Computed values

[r2SCAN meta-GGA] Zr diffusion along the Σ5(210)[001] STGB in fcc Rh (remark: this method missed its lab check): segregation energy from its most stable site in bulk Rh (negative if bound) = -0.61 eV